Computed values

monoclinic Lu2TaNbO8 in C2 by PBEsol => directional harmonic mean hole mass ⟨1/mh*⟩⁻¹ 1.752 m₀, enthalpy of mixing ΔH_mix from the C2/c end members LuTaO4 and LuNbO4 0.081 meV/atom